GGA-PBEsol gives Ba4Zn2As2BiSb (Pm) a Ba2ZnAsSb–Ba2ZnAsBi mixing energy (P21/m endmembers as reference) of 0.783 meV/atom.